Calculated properties

According to GGA-PBEsol, a (11-20) film of CaCu2Al (about 10 Å thick, with Sn for the outermost Al) has an electron work function of 4.04 eV. At the WC level, the (110) surface of Ru2RhAl3 [P4/mmm] (6.3 Å film) shows an electron work function of 4.72 eV.